Computed values

[rev-vdW-DF2] B1-MoN (Fm-3m): N(E) within ~0.2 eV of EF = 0.858 states/eV per atom, Fermi-surface average of vF = 5.912 10⁵ m/s
[DFT-PBEsol] TaGaP (P-62m): N(E) within ~0.2 eV of EF = 0.459 states/eV per atom
[DFT (r2SCAN)] WC-type NbN, biaxial ε∥ = -2.4%, (10-10) plane: N(E) within ~0.2 eV of EF = 0.094 states/eV per atom, strain energy = 31.10 meV/atom, average in-plane normal stress (+ tensile, − compressive) = -19.59 GPa
[DFT-PBEsol] Ba2FeNbO6 (P4/mmm), -1.5% biaxial strain in the (001) plane (remark: not the ground state): N(E) within ~0.2 eV of EF = 0.239 states/eV per atom, degree of spin polarisation around EF = -47.18 %, largest single-site spin moment (m_max) = 3.191 Bohr magnetons, strain energy = 5.783 meV/atom, average in-plane normal stress (+ tensile, − compressive) = -4.785 GPa
[DFT (LDA)] CoNiSi2 (P21), +3% uniaxial strain along [001], other dimensions held: N(E) within ~0.2 eV of EF = 0.424 states/eV per atom
[DFT-PBE] Ga2Al2N3As (P3m1), [0001]–[1-100] shear strain: +1.2% (remark: doubtful: the average over energy may be far from the value at the Fermi level itself, and can even change the other way): N(E) within ~0.2 eV of EF = 0.111 states/eV per atom
[TPSS] NbCr2Si6 (C222), biaxial ε∥ = +1%, (001) plane: N(E) within ~0.2 eV of EF = 0.435 states/eV per atom
[DFT-PBEsol] ErSi2 (P6/mmm), biaxial ε∥ = -3%, (0001) plane (remark: doubtful): N(E) within ~0.2 eV of EF = 2.159 states/eV per atom, Fermi-surface average of vF = 0.996 10⁵ m/s, strain energy = -7.397 meV/atom
[DFT (LDA)] NbNBr (Pmn21): N(E) within ~0.2 eV of EF = 0.459 states/eV per atom
[DFT (r2SCAN)] ScRuP (P-62m): N(E) within ~0.2 eV of EF = 0.298 states/eV per atom
[DFT-PBE] Hf2Nb3N5 (R-3m), 20 GPa: N(E) within ~0.2 eV of EF = 0.376 states/eV per atom
[DFT-PBEsol] CuIn2 (Fm-3m), at the lattice parameters of AuIn2: N(E) within ~0.2 eV of EF = 0.381 states/eV per atom, Fermi-surface average of vF = 12.01 10⁵ m/s
[rev-vdW-DF2] CdSiSe2 (P-6m2): N(E) within ~0.2 eV of EF = 0.254 states/eV per atom
[DFT-PBEsol] PdAu2In3 (R3m), 4 GPa: N(E) within ~0.2 eV of EF = 0.383 states/eV per atom
[DFT-PBEsol] VTaSiN (R3m), 1.5 GPa: N(E) within ~0.2 eV of EF = 0.883 states/eV per atom, Fermi-surface average of vF = 3.077 10⁵ m/s
[revPBE] IrCo2Si6 (Immm): N(E) within ~0.2 eV of EF = 0.367 states/eV per atom
[DFT (LDA)] HfZr2Nb2N5 (R3m), at the lattice parameters of HfTi2Nb2N5: N(E) within ~0.2 eV of EF = 0.323 states/eV per atom
[DFT-PBEsol] TaTiPd2Si4 (Pm): N(E) within ~0.2 eV of EF = 0.353 states/eV per atom
[rSCAN] Ta3Ga2 (P4/mbm): N(E) within ~0.2 eV of EF = 0.300 states/eV per atom
[DFT (r2SCAN)] Ge3Sn2C3 (P3m1): N(E) within ~0.2 eV of EF = 0.168 states/eV per atom
[DFT-PBEsol] fluorite-type ScH2 (Fm-3m), +3% (001) biaxial strain, out-of-plane dimension fixed: N(E) within ~0.2 eV of EF = 0.249 states/eV per atom, Fermi-surface average of vF = 5.405 10⁵ m/s, strain energy = 10.70 meV/atom, average in-plane normal stress (+ tensile, − compressive) = 6.429 GPa
[DFT-PBEsol] Sr2MgOsO6 (Fm-3m), [110]–[001] shear strain: +4.5%: N(E) within ~0.2 eV of EF = 0.430 states/eV per atom, degree of spin polarisation around EF = 46.16 %, largest single-site spin moment (m_max) = 1.095 Bohr magnetons, strain energy = 6.071 meV/atom, σ_shear = 3.545 GPa
[rev-vdW-DF2] CaCuP (P63/mmc), [0001] axis strained uniaxially by -1.5%: N(E) within ~0.2 eV of EF = 0.142 states/eV per atom
[rev-vdW-DF2] MoReSe4 (R3m): N(E) within ~0.2 eV of EF = 0.623 states/eV per atom, degree of spin polarisation around EF = 15.32 %, largest single-site spin moment (m_max) = 0.372 Bohr magnetons
[DFT-PBE] FePtNi2 (Pmm2): N(E) within ~0.2 eV of EF = 0.983 states/eV per atom, Fermi-surface average of vF = 2.662 10⁵ m/s, degree of spin polarisation around EF = -62.09 %, largest single-site spin moment (m_max) = 2.971 Bohr magnetons
[DFT (LDA)] TaNb2WC4 (Pmm2): N(E) within ~0.2 eV of EF = 0.634 states/eV per atom
[DFT (r2SCAN)] TaRuIrCo (Pmmm), [100] axis strained uniaxially by -1.6%: N(E) within ~0.2 eV of EF = 0.824 states/eV per atom, Fermi-surface average of vF = 3.902 10⁵ m/s, strain energy = 2.646 meV/atom, longitudinal stress in uniaxial tension (+) or compression (−) = -3.776 GPa
[DFT (r2SCAN)] Ni2AlFe (P4/mmm), +3% uniaxial strain along [001]: N(E) within ~0.2 eV of EF = 0.562 states/eV per atom, Fermi-surface average of vF = 4.092 10⁵ m/s, degree of spin polarisation around EF = -42.41 %, largest single-site spin moment (m_max) = 3.073 Bohr magnetons
[WC] ZrNiAl (P-62m), at the lattice parameters of YNiAl: N(E) within ~0.2 eV of EF = 0.818 states/eV per atom
[DFT-PBEsol] marcasite FeTe2 (Pnnm), uniaxial ε_[010] = +2%, ε⊥ = 0: N(E) within ~0.2 eV of EF = 0.126 states/eV per atom, strain energy = 5.998 meV/atom, longitudinal stress in uniaxial tension (+) or compression (−) = 4.725 GPa
[DFT-PBEsol] Zr5CN4 (C2/m), +0.8% biaxial strain in the (100) plane: N(E) within ~0.2 eV of EF = 0.303 states/eV per atom, strain energy = 2.362 meV/atom, average in-plane normal stress (+ tensile, − compressive) = 4.038 GPa
[WC] MnAs (P63/mmc): N(E) within ~0.2 eV of EF = 0.727 states/eV per atom, Fermi-surface average of vF = 3.307 10⁵ m/s, degree of spin polarisation around EF = -16.20 %, largest single-site spin moment (m_max) = 2.499 Bohr magnetons; vs experiment: ordered moment = 2.7 μB (powder, for Mn, 293 K, form factor extrapolated to H = 0, neutron diffraction)